ZrTi2NbN4 (P4mm, tetragonal), substitutional Hf impurity at the Ti site (site 1 of 2), 1/8 substitution / PBEsol / substitution energy: 0.07 eV
Sr2CaAu2 (P4/mbm, tetragonal), substitutional Ta impurity at the Ca site, 1/6 substitution / SevenNet-0 (machine-learned potential) / substitution energy: 2.74 eV
TiNb3S6 (P6322, hexagonal), substitutional P impurity at the S site, 1/24 substitution / PBEsol / substitution energy: 1.19 eV
WMoS2Se2 (P3m1, trigonal), substitutional As impurity at the Se site (next to 3 Mo), 1/8 substitution / r2SCAN+D3(BJ) / substitution energy: 1.51 eV
FeCo7 (Fm-3m, cubic), substitutional Al impurity at the Fe site, 1/4 substitution / MACE-MPA-0 (machine-learned potential) / substitution energy: -0.84 eV
Hf2ZnC (P63/mmc), Si substituting for C, 1 in 8 / r2SCAN / substitution energy: 3.28 eV
PtIn2 (Fm-3m, cubic), substitutional W impurity at the In site, 1/16 substitution / HSE06 / substitution energy: 2.93 eV
V2MoB4 (Immm, orthorhombic), substitutional C impurity at the B site (9-fold site), 1/20 substitution / LDA (remark: doubtful: it includes the strain energy of another functional's geometry) / substitution energy: 1.71 eV
Ge3Si5 (P-4m2, tetragonal), substitutional Al impurity at the Si site (next to 2 Ge and 2 Si), 1/20 substitution / PBEsol / substitution energy: 0.63 eV
In6NP2As3 (P1, triclinic), substitutional Sn impurity at the As site (site 1 of 3), 1/12 substitution / HSE06 (remark: doubtful) / substitution energy: 2.13 eV
Zr5SnGe2 (Fmmm, orthorhombic), substitutional Al impurity at the Sn site, 1/4 substitution / PET-MAD-S 1.6 (machine-learned potential) / substitution energy: 0.78 eV
CaCuPtGe2 (I-4m2), Hf substituting for Ca, 1 in 5 / PET-OMat-S (machine-learned potential) / substitution energy: 1.20 eV
Ga6Al2N5P3 (Cm, monoclinic), substitutional Si impurity at the P site (site 3 of 3), 1/6 substitution / HSE06 (remark: doubtful) / substitution energy: 2.25 eV
body-centered cubic vanadium metal, Ag substitutional, 1/54 substitution / SOGGA (remark: doubtful: it includes the strain energy of another functional's geometry) / substitution energy: 0.52 eV
VMo3Ge5Si3 (Pm), Sn substituting for Ge (site 1 of 5), 1 in 10 / r2SCAN+SOC (remark: doubtful: it includes the strain energy of another functional's geometry) / substitution energy: 0.73 eV
CdZn2S3 (R3m, rhombohedral), substitutional Hg impurity at the Zn site (site 1 of 2), 1/8 substitution / HSE06 (remark: doubtful: it includes the strain energy of another functional's geometry) / substitution energy: 1.46 eV
MgHgS2 (P1, triclinic), substitutional Cd impurity at the Mg site (site 1 of 2), 1/8 substitution / LDA (remark: doubtful: it includes the strain energy of another functional's geometry) / substitution energy: 1.53 eV
Nb3Cr3C (Fd-3m, cubic), substitutional Hf impurity at the Nb site, 1/12 substitution / PBEsol / substitution energy: -0.05 eV
lanthanum orthoniobate (I41/a, tetragonal), substitutional As impurity at the Nb site, 1/10 substitution / SCAN+rVV10 (remark: doubtful: it includes the strain energy of another functional's geometry) / substitution energy: 5.11 eV
Ta3MoAs4P4 (Cm, monoclinic), substitutional Pb impurity at the Ta site (next to 5 As, 3 P and 3 Ta), 1/9 substitution / r2SCAN+SOC (remark: doubtful: it includes the strain energy of another functional's geometry) / substitution energy: 4.97 eV
In4GaP3Sb2 (F222), Sn substituting for Sb, 1 in 6 / optB88-vdW (remark: doubtful: it includes the strain energy of another functional's geometry) / substitution energy: 0.68 eV
andalusite (Al2SiO5), substitutional Sb impurity at the Si site, 1/4 substitution / PBEsol / substitution energy: 7.15 eV
TiSn2Pt2Se10 (P3m1, trigonal), substitutional In impurity at the Pt site (site 1 of 2), 1/6 substitution / r2SCAN (remark: doubtful: it includes the strain energy of another functional's geometry) / substitution energy: -0.02 eV
Y2IrNi (Fm-3m, cubic), substitutional Zr impurity at the Y site, 1/16 substitution / PET-OMAD-S (machine-learned potential) / substitution energy: -0.11 eV
InAl7N8 (Pm), Si substituting for N (site 5 of 8), 1 in 16 / LAK (remark: doubtful: it includes the strain energy of another functional's geometry) / substitution energy: 9.01 eV
Ti3CuAl2 (P2/m, monoclinic), substitutional Mn impurity at the Cu site, 1/4 substitution / HSE06 / substitution energy: 1.54 eV
TiV5W2 (I4/mmm), Ta substituting for Ti, 1 in 4 / HSE06 / substitution energy: -0.28 eV
InGa5Al2N8 (P-4m2, tetragonal), substitutional S impurity at the N site (next to 1 Al and 3 Ga), 1/16 substitution / PBEsol (remark: doubtful) / substitution energy: 1.72 eV
strontium hafnium oxide (R-3c, rhombohedral), substitutional Sb impurity at the Hf site, 1/6 substitution / r2SCAN+D3(BJ) (remark: doubtful: it includes the strain energy of another functional's geometry) / substitution energy: 8.19 eV
Bi3GaO6 (P21/c, monoclinic), substitutional S impurity at the O site (site 2 of 3), 1/24 substitution / PBEsol / substitution energy: 1.83 eV
MoAl5 (C2/c, monoclinic), substitutional Au impurity at the Al site (next to 10 Al and 2 Mo), 1/30 substitution / HSE06 (remark: doubtful: it includes the strain energy of another functional's geometry) / substitution energy: -0.43 eV
Ag2SnTe3 (Fdd2, orthorhombic), substitutional I impurity at the Te site (site 1 of 3), 1/12 substitution / HSE06 (remark: doubtful: it includes the strain energy of another functional's geometry) / substitution energy: 0.55 eV